DFT results

compound	symmetry	system	method	volume [Å³ per atom]
YLuCo2C2	Fmmm	-	DFT-PBEsol	14
Be2PN3	Cmc21	under 2.5 GPa	DFT-r2SCAN	8